Calculated properties

formula  symmetry  system  theory  remark  result
La$_{8}$Ge$_{5}$Bi  I-4  phosphorus interstitial  r2SCAN meta-GGA  -  binding energy of one added P atom 0.96 eV; volume that one added P atom takes up 34.2 Å³; change of the cell's net moment with one P atom added 0.98 μB
HfNbC  Pmn2$_{1}$  phosphorus interstitial  r2SCAN meta-GGA  with the framework broken  binding energy of one added P atom 0.57 eV
B20 cobalt monosilicide  P2$_{1}$3  phosphorus interstitial  r2SCAN meta-GGA  with the framework broken  binding energy of one added P atom -6.24 eV
wurtzite cadmium(II) telluride  P6$_{3}$mc  phosphorus interstitial  r2SCAN+rVV10  -  binding energy of one added P atom -2.42 eV; volume that one added P atom takes up 17.4 Å³; change of the cell's net moment with one P atom added 1 μB
TiPtSi  Pnma  phosphorus interstitial  r2SCAN meta-GGA  -  binding energy of one added P atom -3.14 eV; volume that one added P atom takes up 18.6 Å³; change of the cell's net moment with one P atom added 0.00 μB
Mn$_{5}$GeSi$_{2}$  Amm2  phosphorus interstitial  r2SCAN meta-GGA  -  binding energy of one added P atom 0.11 eV; volume that one added P atom takes up 8.6 Å³; change of the cell's net moment with one P atom added -1.3 μB
RbAg$_{3}$Al$_{2}$  Cmcm  phosphorus interstitial  r2SCAN meta-GGA  in a cell of 24 atoms  binding energy of one added P atom -0.12 eV; volume that one added P atom takes up 29.4 Å³
CaGdO2  R-3m  interstitial P  r2SCAN meta-GGA  with one O atom pushed out of its site, with the framework broken  binding energy of one added P atom -0.88 eV
akimotoite (MgSiO3)  R-3  interstitial P  r2SCAN meta-GGA  with the framework broken  binding energy of one added P atom -8.98 eV
Hf$_{5}$O$_{2}$N$_{5}$  C2/m  phosphorus interstitial  r2SCAN meta-GGA  -  binding energy of one added P atom -4.15 eV; volume that one added P atom takes up 11.0 Å³; change of the cell's net moment with one P atom added 0.00 μB
TaNi$_{6}$Al  P6$_{3}$/mmc  phosphorus interstitial  r2SCAN meta-GGA  -  binding energy of one added P atom -2.11 eV; volume that one added P atom takes up 18.3 Å³; change of the cell's net moment with one P atom added 0.00 μB
Zr3PbO  Cmcm  interstitial P  r2SCAN meta-GGA  with one O atom pushed out of its site, with the framework broken  binding energy of one added P atom 2.39 eV